DFT results

## Na4Mn4PAs3 [Pmm2, orthorhombic]
DFT (PBEsol) results
D(E) averaged from about 0.4 eV below to about 0.4 eV above EF: 0.588 states/eV per atom
spin polarization P close to the Fermi level: -12.75 %
highest spin magnetic moment among all atomic sites: 1.702 μ_B

## InAgO [C2/m, monoclinic]
DFT-LDA results
D(E) averaged from about 0.4 eV below to about 0.4 eV above EF: 0.185 states/eV per atom

## HfCo6Ge3Si3 [P-6m2, hexagonal], +1.5% uniaxial strain along [11-20]
optB88-vdW results
D(E) averaged from about 0.4 eV below to about 0.4 eV above EF: 0.655 states/eV per atom

## Ti7IrSi8 [Pm, monoclinic], +1% biaxial strain in the (001) plane, other dimensions held
DFT (PBE) results
D(E) averaged from about 0.4 eV below to about 0.4 eV above EF: 0.499 states/eV per atom

## TiZr2NbSi8 [Pmm2]
r2SCAN meta-GGA results
D(E) averaged from about 0.4 eV below to about 0.4 eV above EF: 0.318 states/eV per atom

## Ta2As3 [Pnma, orthorhombic]
DFT (PBE) results
D(E) averaged from about 0.4 eV below to about 0.4 eV above EF: 0.474 states/eV per atom

## CaPb2 [P63/mmc, hexagonal], on the lattice of CaIn2
rev-vdW-DF2 results
D(E) averaged from about 0.4 eV below to about 0.4 eV above EF: 0.463 states/eV per atom

## CuO, free-standing 2D crystal, on the lattice of SnO
DFT (PBE) results
D(E) averaged from about 0.4 eV below to about 0.4 eV above EF: 0.445 states/eV per atom

## NbWSe4 [P-3m1, trigonal]
r2SCAN+rVV10 results
D(E) averaged from about 0.4 eV below to about 0.4 eV above EF: 0.377 states/eV per atom

## WMo2ReS8 [Pmm2]
r2SCAN+rVV10 results
D(E) averaged from about 0.4 eV below to about 0.4 eV above EF: 0.227 states/eV per atom

## TiMn2 [P63/mmc, hexagonal], -2% biaxial strain in the (0001) plane
DFT (PBEsol) results
D(E) averaged from about 0.4 eV below to about 0.4 eV above EF: 1.236 states/eV per atom
mean in-plane stress σ∥ (positive = tensile): -7.762 GPa

## Ta2Nb2TiMoN6 [P-6, hexagonal]
DFT (PBEsol) results
D(E) averaged from about 0.4 eV below to about 0.4 eV above EF: 0.144 states/eV per atom

## Ti6CN5 [P2/m, monoclinic], +2.4% biaxial strain in the (001) plane, other dimensions held
DFT (PBE) results
D(E) averaged from about 0.4 eV below to about 0.4 eV above EF: 0.402 states/eV per atom

## W3TaS2Se6 [P3m1, trigonal]
r2SCAN+rVV10 results
remark: doubtful: the average over energy may be far from the value at the Fermi level itself, and can even change the other way
D(E) averaged from about 0.4 eV below to about 0.4 eV above EF: 0.184 states/eV per atom

## RuIr2NbO8 [Cmm2, orthorhombic]
DFT (PBEsol) results
D(E) averaged from about 0.4 eV below to about 0.4 eV above EF: 0.430 states/eV per atom

## TiMoN2 [P-6], +1.6% biaxial strain in the (0001) plane
TPSS results
D(E) averaged from about 0.4 eV below to about 0.4 eV above EF: 0.295 states/eV per atom

## Ag5In [Pmm2, orthorhombic]
MS2 results
D(E) averaged from about 0.4 eV below to about 0.4 eV above EF: 0.280 states/eV per atom

## Ag5InAsO6 [P312]
DFT-LDA results
D(E) averaged from about 0.4 eV below to about 0.4 eV above EF: 0.131 states/eV per atom

## TiVW2N2 [C2]
MS2 results
D(E) averaged from about 0.4 eV below to about 0.4 eV above EF: 0.427 states/eV per atom

## TiV4Si3 [I4/mcm, tetragonal], +2.4% biaxial strain in the (001) plane
DFT (PBEsol) results
remark: doubtful: the average over energy may be far from the value at the Fermi level itself, and can even change the other way
D(E) averaged from about 0.4 eV below to about 0.4 eV above EF: 0.829 states/eV per atom

## Hf4Zr3C3N4 [I4mm, tetragonal], +1% uniaxial strain along [100]
DFT (PBE) results
D(E) averaged from about 0.4 eV below to about 0.4 eV above EF: 0.239 states/eV per atom
energy relative to the unstrained structure: 1.480 meV/atom
axial stress under uniaxial loading (tensile positive): 4.084 GPa

## MnGa4 [Im-3m, cubic], -1.5% uniaxial strain along [111]
DFT (PBE) results
remark: doubtful
D(E) averaged from about 0.4 eV below to about 0.4 eV above EF: 0.351 states/eV per atom

## TaNb3S8 [P2/m], +1% biaxial strain in the (001) plane
PBE+D3(BJ) results
D(E) averaged from about 0.4 eV below to about 0.4 eV above EF: 0.496 states/eV per atom
energy relative to the unstrained structure: 2.018 meV/atom
mean in-plane stress σ∥ (positive = tensile): 1.845 GPa

## NiCu [Fdd2, orthorhombic]
LAK results
remark: doubtful
D(E) averaged from about 0.4 eV below to about 0.4 eV above EF: 0.729 states/eV per atom
spin polarization P close to the Fermi level: -57.78 %

## Mo3ReS8 [Imm2], +2.4% uniaxial strain along [100]
r2SCAN meta-GGA results
remark: doubtful
D(E) averaged from about 0.4 eV below to about 0.4 eV above EF: 0.249 states/eV per atom

## Ti3Rh5 [Pbam, orthorhombic], +2.25% shear strain between [100] and [001]
r2SCAN meta-GGA results
D(E) averaged from about 0.4 eV below to about 0.4 eV above EF: 0.484 states/eV per atom
energy relative to the unstrained structure: 2.333 meV/atom
τ: 2.302 GPa

## Ru5NiGe3Si3 [Imm2, orthorhombic], +1.6% uniaxial strain along [010]
r2SCAN meta-GGA results
D(E) averaged from about 0.4 eV below to about 0.4 eV above EF: 0.396 states/eV per atom
energy relative to the unstrained structure: 1.760 meV/atom
axial stress under uniaxial loading (tensile positive): 2.685 GPa

## Th2As2SeS [P21/m, monoclinic], at 3 GPa
DFT-LDA results
D(E) averaged from about 0.4 eV below to about 0.4 eV above EF: 0.383 states/eV per atom

## TiV2NbSi8 [Pmm2, orthorhombic], +2% biaxial strain in the (001) plane
DFT (PBEsol) results
D(E) averaged from about 0.4 eV below to about 0.4 eV above EF: 0.566 states/eV per atom

## Cu2SSe [P3m1]
DFT-LDA results
D(E) averaged from about 0.4 eV below to about 0.4 eV above EF: 0.330 states/eV per atom

## LaNi2Zn [P63/mmc, hexagonal], +1.5% biaxial strain in the (10-10) plane
DFT (PBEsol) results
D(E) averaged from about 0.4 eV below to about 0.4 eV above EF: 0.672 states/eV per atom

## ZrOs2 [P63/mmc, hexagonal]
DFT (PBEsol) results
D(E) averaged from about 0.4 eV below to about 0.4 eV above EF: 0.902 states/eV per atom